First-principles data

* 1T-TiS2 (space group P-3m1), +1% biaxial strain in the (0001) plane: r²SCAN+rVV10 ΔE vs. the undeformed cell 1.834 meV atom⁻¹, half-trace of the in-plane stress tensor (compression negative) 1.778 GPa